Relaxed structures from a DFT study of these cases:
- tetrakis(ethylmethylamido)hafnium adsorbed on hydroxylated monoclinic HfO2(-111), with 2.3 terminal OH and 2.3 bridging OH per nm²
- the reaction O-H* + Hf(NEtMe)4 → O-Hf(NEtMe)3* + HNEtMe (Hf(NEtMe)4 = tetrakis(ethylmethylamido)hafnium) on hydroxylated monoclinic HfO2(-111), with 2.3 terminal OH and 2.3 bridging OH per nm²
- the reaction Hf(NEtMe)4 → Hf(NEtMe)3* + NEtMe* (with further changes of bonds; Hf(NEtMe)4 = tetrakis(ethylmethylamido)hafnium) on hydroxylated monoclinic HfO2(-111), with 2.3 terminal OH and 2.3 bridging OH per nm²

They can include metastable forms and reference structures, such as a clean host or a free molecule. Learned potentials proposed many of the starting structures, and made any amorphous part.

A slab (C12H44Hf37N4O78), relaxed in r2SCAN+rVV10 with the first 45 atoms held:
175
Lattice="11.8704 0 0 -4.9449 11.0328 0 0 0 35" pbc="T T F"
H 5.751 0.775 6.004
H 0.148 4.439 6
H 6.411 8.122 6.001
O 6.536 0.742 6.556
O 0.933 4.409 6.553
O 7.196 8.091 6.554
H 7.313 2.317 6.789
H 1.708 5.995 6.787
H -3.897 9.674 6.787
O 7.827 3.063 7.194
O 2.221 6.74 7.193
O -3.384 10.418 7.194
O 10.59 0.437 7.717
O 4.985 4.115 7.717
O -0.62 7.793 7.717
O 4.18 0.523 7.891
O -1.425 4.201 7.891
O 4.84 7.878 7.891
O 1.743 1.992 8.309
Hf 9.5 2.307 8.263
O 8.008 5.67 8.308
Hf 3.895 5.984 8.263
O 2.403 9.348 8.307
Hf -1.71 9.662 8.263
Hf 6.26 0.164 8.485
O 8.253 0.694 8.528
Hf 3.756 2.563 8.468
Hf 0.655 3.841 8.484
O 2.648 4.372 8.528
Hf -1.849 6.241 8.467
Hf 6.92 7.519 8.484
O -2.957 8.05 8.527
Hf 4.416 9.918 8.467
Hf 0.508 0.409 8.787
Hf 6.774 4.087 8.787
Hf 1.168 7.764 8.787
O 5.817 2.116 9.188
O 0.213 5.793 9.187
O 6.478 9.47 9.187
O -0.556 2.245 9.378
O 5.71 5.923 9.378
O 0.104 9.6 9.378
O 8.502 3.201 9.728
O 2.897 6.879 9.728
O -2.708 10.556 9.728
O 3.695 2.763 10.434
O -1.907 6.43 10.43
O 4.359 10.116 10.435
O 6.612 0.146 10.789
O 1.009 3.823 10.785
O 7.268 7.515 10.791
O 0.205 0.294 10.937
O 6.466 3.981 10.944
O 0.865 7.65 10.935
Hf 5.492 1.98 11.294
Hf -0.105 5.651 11.287
Hf 6.145 9.333 11.297
Hf -0.27 2.272 11.54
Hf 0.388 9.627 11.538
O 4.224 0.411 11.616
O -1.376 4.092 11.63
Hf 5.993 5.964 11.597
O 4.883 7.768 11.617
O 9.623 1.685 11.673
O 4.022 5.352 11.692
O -1.597 9.037 11.66
Hf -2.697 10.85 11.747
Hf 8.506 3.508 11.751
Hf 2.919 7.166 11.763
Hf 8.365 0.123 11.98
Hf 2.755 3.788 11.985
Hf -2.855 7.467 11.966
O 8.03 5.483 12.34
O 1.77 1.786 12.354
O 2.425 9.14 12.351
O 7.235 1.961 12.496
O 1.637 5.626 12.509
O -3.984 9.307 12.533
O 4.541 2.995 12.844
O -1.037 6.705 12.814
O 5.219 10.358 12.853
O -0.283 2.499 13.571
O 5.984 6.243 13.631
O 0.351 9.858 13.572
O 8.791 3.537 13.923
O -2.407 10.865 13.916
O 3.211 7.191 13.966
O 2.408 3.638 14.079
O -3.158 7.344 14.058
O 3.064 11.028 14.053
Hf 1.467 1.668 14.513
Hf 7.678 5.378 14.519
Hf 2.121 9.024 14.482
O 5.586 1.372 14.734
O -0.014 5.061 14.684
Hf 7.582 1.924 14.778
Hf 4.481 3.201 14.807
Hf 1.997 5.591 14.79
Hf -1.089 6.891 14.762
O 6.266 8.746 14.839
Hf -3.625 9.256 14.763
Hf 5.148 10.588 14.819
O 0.265 0.073 15.028
Hf -1.261 3.467 15.001
O 6.492 3.741 14.982
O 0.902 7.435 15.025
Hf -0.602 10.817 15.033
Hf 5.004 7.193 15.248
O 9.651 1.572 15.374
O 4.029 5.196 15.414
O -1.568 8.928 15.444
O -2.319 5.374 15.546
O 3.888 9.08 15.484
O 3.252 1.649 15.587
O 0.392 2.704 16.092
O 6.755 6.272 16.118
O 1.071 10.054 16.098
H 0.902 3.479 16.468
H 1.592 10.808 16.482
O 7.304 1.325 16.721
O 1.604 4.971 16.717
O -3.775 8.539 16.785
H -2.874 8.7 17.086
H 6.287 9.884 17.137
H 9.122 3.761 17.2
H -2.32 6.037 17.249
H 8.103 1.304 17.254
H 2.371 4.89 17.289
H 4.854 10.966 17.255
H 5.488 4.415 17.384
N 4.956 7.672 17.6
H 4.068 5.761 17.747
H 2.908 7.105 17.689
H 3.529 9.195 17.83
C 5.438 10.181 17.755
Hf 7.03 6.965 18.048
C 3.888 6.779 18.074
C 4.56 8.996 18.142
H 6.449 3.245 18.248
C 9.272 3.653 18.277
N -2.446 6.179 18.26
H -1.734 8.199 18.298
H 9.921 2.792 18.449
C 5.774 4.103 18.393
H 4.027 2.843 18.541
H -0.473 6.972 18.459
H 5.88 10.672 18.622
H 8.291 3.446 18.69
H -0.88 4.856 18.71
C -1.509 7.223 18.719
H -3.442 9.909 18.711
C -1.968 4.903 18.859
N 6.478 5.221 19.022
C 4.552 3.583 19.153
H 3.817 6.783 19.171
H 4.538 8.908 19.235
H 3.853 4.382 19.408
N 7.363 8.33 19.605
C -3.755 9.564 19.697
H -1.589 7.314 19.803
H -2.138 4.951 19.938
H 4.838 3.087 20.081
H -4.363 10.371 20.138
H -2.856 9.478 20.324
H 7.327 3.892 20.443
C 6.874 4.894 20.379
H 7.609 5.609 20.748
H 5.942 7.25 20.698
C 6.579 8.133 20.82
H 5.889 8.985 20.956
H 6.031 4.9 21.084
H 8.162 7.216 22.002
C 7.4 7.993 22.102
H -3.962 8.927 22.349
H 6.755 7.734 22.944

A slab (C9H35Hf37N3O78), relaxed in r2SCAN+rVV10 with the first 45 atoms held:
162
Lattice="11.8704 0 0 -4.9449 11.0328 0 0 0 35" pbc="T T F"
H 5.751 0.775 6.004
H 0.148 4.439 6
H 6.411 8.122 6.001
O 6.536 0.742 6.556
O 0.933 4.409 6.553
O 7.196 8.091 6.554
H 7.313 2.317 6.789
H 1.708 5.995 6.787
H -3.897 9.674 6.787
O 7.827 3.063 7.194
O 2.221 6.74 7.193
O -3.384 10.418 7.194
O 10.59 0.437 7.717
O 4.985 4.115 7.717
O -0.62 7.793 7.717
O 4.18 0.523 7.891
O -1.425 4.201 7.891
O 4.84 7.878 7.891
O 1.743 1.992 8.309
Hf 9.5 2.307 8.263
O 8.008 5.67 8.308
Hf 3.895 5.984 8.263
O 2.403 9.348 8.307
Hf -1.71 9.662 8.263
Hf 6.26 0.164 8.485
O 8.253 0.694 8.528
Hf 3.756 2.563 8.468
Hf 0.655 3.841 8.484
O 2.648 4.372 8.528
Hf -1.849 6.241 8.467
Hf 6.92 7.519 8.484
O -2.957 8.05 8.527
Hf 4.416 9.918 8.467
Hf 0.508 0.409 8.787
Hf 6.774 4.087 8.787
Hf 1.168 7.764 8.787
O 5.817 2.116 9.188
O 0.213 5.793 9.187
O 6.478 9.47 9.187
O -0.556 2.245 9.378
O 5.71 5.923 9.378
O 0.104 9.6 9.378
O 8.502 3.201 9.728
O 2.897 6.879 9.728
O -2.708 10.556 9.728
O -1.9 6.442 10.427
O 4.355 10.116 10.429
O 3.704 2.781 10.452
O 6.606 0.161 10.802
O 1.028 3.826 10.808
O 7.269 7.504 10.773
O 0.206 0.302 10.936
O 6.466 3.97 10.942
O 0.868 7.658 10.946
Hf 5.461 1.995 11.333
Hf -0.093 5.651 11.292
Hf 6.15 9.325 11.285
Hf -0.263 2.283 11.532
Hf 5.99 5.952 11.54
O 4.215 0.406 11.61
O -1.381 4.095 11.584
O 4.88 7.77 11.609
Hf 0.396 9.641 11.581
O 9.616 1.685 11.677
Hf 8.518 3.506 11.729
O 4.024 5.356 11.703
O -1.582 9.036 11.69
Hf -2.696 10.847 11.747
Hf 2.899 7.188 11.767
Hf 8.358 0.103 11.967
Hf 2.794 3.781 12.049
Hf -2.848 7.469 11.958
O 8.025 5.476 12.326
O 1.775 1.79 12.36
O 2.423 9.165 12.369
O 7.232 1.954 12.533
O 1.639 5.636 12.521
O -3.981 9.298 12.491
O -1.06 6.676 12.825
O 5.211 10.362 12.826
O 4.554 2.927 12.95
O -0.272 2.557 13.553
O 5.968 6.22 13.565
O 0.383 9.939 13.62
O 8.839 3.555 13.881
O 3.18 7.226 13.935
O -2.448 10.855 13.917
O -3.201 7.315 14.043
O 8.041 0.001 14.075
O 2.425 3.684 14.136
Hf 1.456 1.682 14.48
Hf 7.727 5.384 14.478
Hf 2.077 9.107 14.59
Hf 7.649 1.965 14.673
O -0.012 5.075 14.69
O 6.238 8.743 14.687
Hf -3.656 9.261 14.748
Hf 1.978 5.633 14.797
Hf -1.122 6.872 14.781
Hf 5.156 10.558 14.783
O 6.532 3.78 14.889
O 0.233 0.085 15.02
Hf 4.504 3.256 15.044
Hf -1.241 3.495 15.013
Hf 4.983 7.158 15.021
O 0.877 7.469 15.035
O 5.673 1.401 15.145
Hf -0.721 10.761 15.138
O 9.696 1.576 15.322
O -1.591 8.866 15.32
O 3.236 1.647 15.474
O 4.03 5.302 15.479
O -2.347 5.34 15.57
O 3.935 9.043 15.596
O 0.409 2.722 16.096
O 6.67 6.388 16.064
O 1.189 10.177 16.131
H 7.192 7.158 16.446
H 0.91 3.503 16.466
O 1.59 5.039 16.717
O 7.925 8.583 16.672
O 7.685 1.696 16.779
H 8.58 1.548 17.099
H -3.15 8.472 17.2
H 2.21 1.03 17.311
H 7.005 3.806 17.251
H 2.333 5.032 17.324
Hf 5.906 0.805 17.373
N 5.08 2.929 17.389
N -1.037 10.798 17.469
H -1.366 8.717 17.691
H 3.022 2.739 17.757
H -3.102 10.418 17.806
C 2.568 0.198 17.905
C 6.143 3.828 17.903
H 5.808 4.863 17.936
H 0.278 9.21 17.931
H 2.906 9.884 18.072
C -0.749 9.505 18.15
C 3.919 2.994 18.32
H 3.757 5.175 18.359
H 6.475 3.545 18.913
H 2.558 0.514 18.953
C 3.688 4.323 19.04
N 6.78 0.314 19.147
H 4.002 2.222 19.108
C 2.896 10.356 19.06
H 3.889 10.809 19.223
H 2.695 4.314 19.493
C -0.972 9.499 19.656
H 4.416 4.5 19.831
H 2.781 9.551 19.797
H -2.029 9.522 19.924
H -0.542 8.589 20.08
H -0.474 10.351 20.121
C 6.857 1.131 20.347
H 7.781 1.736 20.334
H 6.024 1.843 20.334
C 6.814 0.351 21.659
H 0.982 10.753 21.716
H 2.747 10.747 21.774
H 6.798 1.044 22.502

A slab (C9H35Hf37N3O78), relaxed in r2SCAN+rVV10 with the first 45 atoms held:
162
Lattice="11.8704 0 0 -4.9449 11.0328 0 0 0 35" pbc="T T F"
H 5.751 0.775 6.004
H 0.148 4.439 6
H 6.411 8.122 6.001
O 6.536 0.742 6.556
O 0.933 4.409 6.553
O 7.196 8.091 6.554
H 7.313 2.317 6.789
H 1.708 5.995 6.787
H -3.897 9.674 6.787
O 7.827 3.063 7.194
O 2.221 6.74 7.193
O -3.384 10.418 7.194
O 10.59 0.437 7.717
O 4.985 4.115 7.717
O -0.62 7.793 7.717
O 4.18 0.523 7.891
O -1.425 4.201 7.891
O 4.84 7.878 7.891
O 1.743 1.992 8.309
Hf 9.5 2.307 8.263
O 8.008 5.67 8.308
Hf 3.895 5.984 8.263
O 2.403 9.348 8.307
Hf -1.71 9.662 8.263
Hf 6.26 0.164 8.485
O 8.253 0.694 8.528
Hf 3.756 2.563 8.468
Hf 0.655 3.841 8.484
O 2.648 4.372 8.528
Hf -1.849 6.241 8.467
Hf 6.92 7.519 8.484
O -2.957 8.05 8.527
Hf 4.416 9.918 8.467
Hf 0.508 0.409 8.787
Hf 6.774 4.087 8.787
Hf 1.168 7.764 8.787
O 5.817 2.116 9.188
O 0.213 5.793 9.187
O 6.478 9.47 9.187
O -0.556 2.245 9.378
O 5.71 5.923 9.378
O 0.104 9.6 9.378
O 8.502 3.201 9.728
O 2.897 6.879 9.728
O -2.708 10.556 9.728
O -1.899 6.442 10.426
O 4.355 10.119 10.429
O 3.704 2.781 10.452
O 6.606 0.162 10.803
O 1.028 3.825 10.808
O 7.269 7.505 10.772
O 0.206 0.303 10.936
O 6.465 3.97 10.942
O 0.869 7.659 10.947
Hf 5.46 1.995 11.334
Hf -0.091 5.65 11.292
Hf 6.149 9.326 11.285
Hf -0.264 2.284 11.534
Hf 5.99 5.952 11.539
O 4.215 0.405 11.608
O -1.38 4.095 11.584
O 4.878 7.77 11.605
Hf 0.396 9.641 11.581
O 9.616 1.686 11.676
Hf 8.518 3.507 11.729
O 4.024 5.354 11.704
O -1.582 9.035 11.691
Hf -2.696 10.847 11.747
Hf 2.899 7.185 11.766
Hf 8.358 0.106 11.969
Hf -2.847 7.469 11.956
Hf 2.794 3.78 12.05
O 8.027 5.476 12.324
O 1.772 1.79 12.362
O 2.426 9.164 12.369
O 7.232 1.958 12.535
O 1.638 5.634 12.521
O -3.981 9.298 12.489
O -1.059 6.672 12.826
O 5.211 10.364 12.826
O 4.55 2.92 12.95
O -0.278 2.557 13.559
O 5.972 6.228 13.56
O 0.386 9.941 13.618
O 8.845 3.555 13.883
O 3.183 7.22 13.934
O -2.448 10.851 13.915
O -3.198 7.318 14.041
O 8.042 0.008 14.078
O 2.424 3.684 14.139
Hf 1.456 1.681 14.479
Hf 7.728 5.387 14.474
Hf 2.085 9.103 14.581
Hf 7.653 1.977 14.679
O -0.008 5.075 14.707
O 6.239 8.747 14.683
Hf -3.657 9.262 14.746
Hf 1.983 5.632 14.803
Hf -1.119 6.873 14.782
Hf 5.155 10.56 14.785
O 6.524 3.785 14.867
O 0.232 0.088 15.02
Hf 4.503 3.249 15.044
Hf -1.24 3.497 15.023
Hf 4.987 7.159 15.02
O 0.879 7.472 15.029
Hf -0.72 10.756 15.136
O 5.681 1.395 15.155
O 9.684 1.574 15.342
O -1.59 8.867 15.326
O 3.238 1.637 15.466
O 4.039 5.296 15.474
O -2.346 5.342 15.569
O 3.939 9.039 15.588
O 0.416 2.723 16.101
O 6.681 6.398 16.051
O 1.21 10.174 16.123
H 7.2 7.171 16.437
H 0.918 3.497 16.476
O 1.616 5.063 16.731
O 7.92 8.585 16.669
O 7.662 1.867 16.807
H 8.546 1.646 17.116
H -3.16 8.469 17.203
Hf 5.954 0.792 17.348
H 2.218 0.987 17.286
H 6.905 3.974 17.278
H 2.386 5.027 17.304
N 5.051 2.928 17.413
N -1.002 10.793 17.471
H -1.417 8.736 17.722
H 3 2.617 17.791
H 5.537 4.962 17.76
H 0.262 9.143 17.846
H -3.056 10.384 17.824
C 2.597 0.181 17.901
C 5.997 3.975 17.866
C -0.729 9.488 18.137
C 3.854 3.099 18.26
H 3.624 4.174 18.319
H 2.418 9.206 18.313
H 2.58 0.52 18.94
H 6.28 3.855 18.919
N 6.946 0.113 18.987
C 2.589 9.834 19.189
H 3.677 9.909 19.336
H 7.081 2.096 19.621
H 4.297 1.538 19.708
C 4.01 2.594 19.693
C -0.852 9.479 19.655
C 7.431 1.104 19.937
H 8.534 1.148 19.9
H -0.534 8.503 20.029
H -1.876 9.642 19.992
H 2.174 9.317 20.064
H -0.207 10.237 20.103
H 3.067 2.686 20.238
H 4.765 3.156 20.244
C 6.993 0.869 21.378
H 5.905 0.876 21.459
H 2.411 10.943 21.751
H 7.389 1.65 22.03

A slab (H12Hf36O78), relaxed in r2SCAN+rVV10 with the first 45 atoms held:
126
Lattice="11.8704 0 0 -4.9449 11.0328 0 0 0 35" pbc="T T F"
H 5.751 0.775 6.004
H 0.148 4.439 6
H 6.411 8.122 6.001
O 6.536 0.742 6.556
O 0.933 4.409 6.553
O 7.196 8.091 6.554
H 7.313 2.317 6.789
H 1.708 5.995 6.787
H -3.897 9.674 6.787
O 7.827 3.063 7.194
O 2.221 6.74 7.193
O -3.384 10.418 7.194
O 10.59 0.437 7.717
O 4.985 4.115 7.717
O -0.62 7.793 7.717
O 4.18 0.523 7.891
O -1.425 4.201 7.891
O 4.84 7.878 7.891
O 1.743 1.992 8.309
Hf 9.5 2.307 8.263
O 8.008 5.67 8.308
Hf 3.895 5.984 8.263
O 2.403 9.348 8.307
Hf -1.71 9.662 8.263
Hf 6.26 0.164 8.485
O 8.253 0.694 8.528
Hf 3.756 2.563 8.468
Hf 0.655 3.841 8.484
O 2.648 4.372 8.528
Hf -1.849 6.241 8.467
Hf 6.92 7.519 8.484
O -2.957 8.05 8.527
Hf 4.416 9.918 8.467
Hf 0.508 0.409 8.787
Hf 6.774 4.087 8.787
Hf 1.168 7.764 8.787
O 5.817 2.116 9.188
O 0.213 5.793 9.187
O 6.478 9.47 9.187
O -0.556 2.245 9.378
O 5.71 5.923 9.378
O 0.104 9.6 9.378
O 8.502 3.201 9.728
O 2.897 6.879 9.728
O -2.708 10.556 9.728
O 3.697 2.766 10.436
O -1.906 6.443 10.435
O 4.358 10.121 10.435
O 6.612 0.148 10.787
O 1.008 3.825 10.788
O 7.273 7.503 10.786
O 0.205 0.299 10.938
O 6.47 3.977 10.939
O 0.866 7.654 10.939
Hf 5.491 1.978 11.297
Hf -0.114 5.654 11.297
Hf 6.151 9.333 11.296
Hf -0.267 2.276 11.547
Hf 5.998 5.954 11.547
Hf 0.393 9.631 11.548
O 4.225 0.413 11.621
O -1.38 4.09 11.621
O 4.885 7.769 11.621
O 9.625 1.682 11.677
O 4.021 5.359 11.677
O -1.584 9.037 11.677
Hf 8.511 3.495 11.753
Hf 2.907 7.173 11.752
Hf -2.697 10.851 11.752
Hf 8.361 0.118 11.987
Hf 2.755 3.796 11.987
Hf -2.85 7.473 11.986
O 1.77 1.793 12.357
O 8.035 5.471 12.356
O 2.43 9.149 12.358
O 7.236 1.951 12.504
O 1.632 5.629 12.504
O -3.973 9.306 12.503
O 4.55 3.008 12.847
O -1.054 6.686 12.848
O 5.21 10.365 12.847
O -0.28 2.532 13.578
O 5.986 6.209 13.579
O 0.381 9.888 13.579
O 8.801 3.523 13.925
O 3.197 7.202 13.924
O -2.408 10.879 13.924
O 2.423 3.657 14.084
O -3.181 7.335 14.083
O 3.084 11.012 14.085
Hf 1.469 1.68 14.515
Hf 7.734 5.358 14.516
Hf 2.131 9.035 14.514
O 5.595 1.39 14.739
O -0.012 5.068 14.738
O 6.254 8.746 14.735
Hf 7.588 1.926 14.807
Hf 4.492 3.211 14.812
Hf 1.983 5.603 14.805
Hf -1.113 6.888 14.811
Hf -3.622 9.28 14.804
Hf 5.152 10.566 14.811
O 0.241 0.092 15.008
Hf -1.259 3.466 15.037
O 6.506 3.772 15.007
Hf 5.007 7.145 15.038
O 0.902 7.448 15.007
Hf -0.599 10.82 15.038
O 9.663 1.566 15.406
O 4.056 5.243 15.404
O -1.549 8.922 15.406
O 3.263 1.664 15.574
O -2.343 5.341 15.574
O 3.925 9.018 15.574
O 0.417 2.714 16.1
O 6.681 6.394 16.1
O 1.078 10.068 16.1
H 0.932 3.465 16.501
H 7.195 7.148 16.499
H 1.593 10.816 16.504
O 7.303 1.337 16.732
O 1.695 5.008 16.73
O 7.957 8.68 16.728
H 8.087 1.299 17.286
H 2.478 4.969 17.286
H -3.138 8.634 17.292

A slab (C12H44Hf37N4O78), relaxed in r2SCAN+rVV10 with the first 45 atoms held:
175
Lattice="11.8704 0 0 -4.9449 11.0328 0 0 0 35" pbc="T T F"
H 5.751 0.775 6.004
H 0.148 4.439 6
H 6.411 8.122 6.001
O 6.536 0.742 6.556
O 0.933 4.409 6.553
O 7.196 8.091 6.554
H 7.313 2.317 6.789
H 1.708 5.995 6.787
H -3.897 9.674 6.787
O 7.827 3.063 7.194
O 2.221 6.74 7.193
O -3.384 10.418 7.194
O 10.59 0.437 7.717
O 4.985 4.115 7.717
O -0.62 7.793 7.717
O 4.18 0.523 7.891
O -1.425 4.201 7.891
O 4.84 7.878 7.891
O 1.743 1.992 8.309
Hf 9.5 2.307 8.263
O 8.008 5.67 8.308
Hf 3.895 5.984 8.263
O 2.403 9.348 8.307
Hf -1.71 9.662 8.263
Hf 6.26 0.164 8.485
O 8.253 0.694 8.528
Hf 3.756 2.563 8.468
Hf 0.655 3.841 8.484
O 2.648 4.372 8.528
Hf -1.849 6.241 8.467
Hf 6.92 7.519 8.484
O -2.957 8.05 8.527
Hf 4.416 9.918 8.467
Hf 0.508 0.409 8.787
Hf 6.774 4.087 8.787
Hf 1.168 7.764 8.787
O 5.817 2.116 9.188
O 0.213 5.793 9.187
O 6.478 9.47 9.187
O -0.556 2.245 9.378
O 5.71 5.923 9.378
O 0.104 9.6 9.378
O 8.502 3.201 9.728
O 2.897 6.879 9.728
O -2.708 10.556 9.728
O 3.698 2.767 10.432
O -1.906 6.459 10.443
O 4.364 10.121 10.435
O 6.614 0.147 10.782
O 1.004 3.83 10.79
O 7.284 7.508 10.801
O 0.206 0.294 10.941
O 6.472 3.979 10.938
O 0.865 7.656 10.943
Hf 5.489 1.976 11.292
Hf -0.134 5.67 11.325
Hf 6.161 9.328 11.3
Hf -0.267 2.279 11.538
Hf 6.001 5.962 11.538
Hf 0.393 9.634 11.548
O 4.221 0.415 11.612
O -1.387 4.087 11.609
O 4.883 7.772 11.61
O 9.625 1.679 11.674
Hf 8.51 3.492 11.746
O 4.018 5.361 11.67
Hf 2.905 7.171 11.747
O -1.579 9.036 11.693
Hf -2.699 10.845 11.752
Hf 8.365 0.116 11.981
Hf 2.751 3.8 11.976
Hf -2.822 7.461 12.031
O 1.77 1.793 12.347
O 8.035 5.473 12.358
O 2.432 9.152 12.351
O 7.229 1.944 12.501
O 1.627 5.629 12.515
O -3.966 9.302 12.53
O 4.55 3.01 12.839
O 5.213 10.359 12.85
O -1.067 6.649 12.9
O -0.27 2.553 13.569
O 5.981 6.222 13.566
O 0.392 9.922 13.575
O 8.79 3.506 13.893
O 3.203 7.201 13.906
O -2.412 10.899 13.926
O 2.421 3.665 14.072
O -3.187 7.333 14.147
O 3.092 11.019 14.084
Hf 1.471 1.688 14.497
Hf 7.726 5.346 14.488
Hf 2.126 9.039 14.492
O 5.592 1.408 14.748
O 6.25 8.753 14.749
Hf 7.587 1.932 14.787
Hf 4.492 3.223 14.797
O -0.003 5.069 14.834
Hf 1.981 5.607 14.789
Hf -3.61 9.288 14.816
Hf 5.149 10.565 14.815
O 0.243 0.098 15.014
Hf -1.273 3.463 15.026
O 6.504 3.776 15.007
Hf -1.123 6.886 14.967
Hf 4.996 7.152 15.019
O 0.92 7.456 14.992
Hf -0.605 10.841 15.038
O 9.657 1.588 15.393
O 4.068 5.254 15.397
O -1.526 8.957 15.378
O 9.478 5.271 15.544
O 3.254 1.695 15.563
O 3.911 9.009 15.562
O 0.409 2.684 16.108
O 6.672 6.391 16.107
O 1.104 10.099 16.087
H 7.196 7.152 16.444
H 0.953 3.421 16.487
H 1.614 10.864 16.471
O 7.303 1.353 16.734
O 1.801 4.963 16.735
O -3.85 8.75 16.762
H 2.659 4.883 17.163
H 11.221 0.397 17.298
H 8.107 1.312 17.259
H 0.347 8.53 17.333
H 4.627 10.713 17.272
N -0.922 6.848 17.399
H 3.764 0.459 17.603
H -0.358 4.848 17.565
H -1.764 7.381 17.629
H 1.128 7.011 17.781
C 10.391 0.042 17.924
H -2.066 5.183 17.906
C 0.233 7.618 17.909
H -1.402 9.766 17.946
C -1.046 5.525 18.074
H 9.998 0.944 18.425
H 2.192 2.055 18.424
H 3.135 9.525 18.359
C -1.449 10.766 18.401
H 7.671 6.417 18.504
H 4.03 8.021 18.551
Hf -4.084 9.441 18.557
N -2.814 11.017 18.832
N 5.87 10.064 18.861
H 0.114 7.868 18.966
C 3.661 8.901 19.085
H 0.598 10.631 19.079
C 1.882 1.359 19.218
H 0.815 1.51 19.393
C -0.388 10.856 19.493
C -0.72 5.517 19.559
C 7.702 6.553 19.592
H 0.346 5.657 19.742
H 5.549 6.751 19.743
H 2.931 8.571 19.828
C 4.814 9.641 19.764
H 4.597 0.824 19.924
H 6.14 5.094 19.914
N 8.098 7.928 19.888
H -1.003 4.55 19.98
H 8.47 5.861 19.967
H 2.41 1.643 20.138
H -1.267 6.292 20.098
C 6.348 6.138 20.163
H -0.604 10.143 20.292
H 4.408 10.521 20.291
H 5.259 8.996 20.527
H 6.319 6.235 21.25
C -3.349 8.12 21.263
H -3.013 9.15 21.413
H -2.515 7.454 21.53
H 7.714 7.931 21.983
